Computed values

HSE06 gives an arsenic–boron defect pair (AsGa–BGa) in cubic GaAs (charge +1, spin 1/2, about Cs symmetry, nucleus: As with 3 Ga at 2.46 to 2.47 Å and 1 As at 2.57 Å, 4.5 Å from the atom with the most spin) a quadrupole coupling constant e²qQ/h of ⁷⁵As of 127 MHz, an electric field gradient asymmetry parameter of 0.05, a Voronoi spin population of the atom of 0.211 electrons, a l = 0 projected spin population in the atom's PAW sphere of 0.011 electrons and a PAW-sphere p spin population of the atom of 0.105 electrons.
DD-PBE0 on HSE06 geometries predicts that an arsenic–chlorine defect pair (AsSi–ClC) in 4H-SiC (4H polytype, charge -1, spin 1/2, on the hexagonal site of C and the hexagonal site of Si, about C1 symmetry, nucleus: As with 3 C at 1.91 Å and 3 Si at 2.52 to 2.53 Å, part of the defect, 4.18 Å from the atom with the most spin) has a quadrupole coupling constant e²qQ/h of ⁷⁵As of -197 MHz and a Voronoi spin population of the atom of 0.000 electrons.